When GaAs (F-43m) is measured, the band gap is 1.42 eV (300 K). Calculations on zinc-blende gallium arsenide with HSEsol yield a calculated smallest direct gap of 1.318 eV.
With PBE+D3(BJ), we obtain for TaMo$_3$S$_6$Se$_2$ (space group No. 6) (biaxial ε$_∥$ = +1%, (001) plane) a volume of 18.6 Å³/atom.
With GGA-PBEsol, we obtain for ordered W$_{0.6}$Mo$_{0.4}$ (space group No. 69) (biaxial ε$_∥$ = -1%, (001) plane) (remark: doubtful) an energy relative to the unstrained cell of 5.278 meV/atom.
Calculations on LiInAsCl (space group No. 187) (lattice parameters set to LiInPCl values) with GGA-PBE yield a mean distance to the nearest neighbour of 2.458 Å and a mean distance from the As site to its 2 nearest neighbours of 2.458 Å.
Calculations on Li2NbBiO6 (space group R-3) with MS2 yield a mean electron effective mass of 0.63 m_e.
Calculations on lithium niobite (space group No. 194) (biaxial ε$_∥$ = -1%, (11-20) plane) with GW (G0W0 from PBE) yield a calculated smallest direct gap of 2.350 eV.
With LDA, we obtain for a sheet of SnBiGaTe4 (remark: doubtful) a work function of 4.86 eV.
Calculations on L12-ordered FeAu$_3$ with WC (remark: not the ground state) yield a bulk modulus of 173 GPa.